Y2IrPt3Al4 (space group P-4m2), In substituting for Al (site 1 of 3), 1 in 16
functional: HSE06 hybrid DFT
density of states N(E) averaged over approximately E$_{F}$ ± 0.4 eV: 0.433 states/eV per atom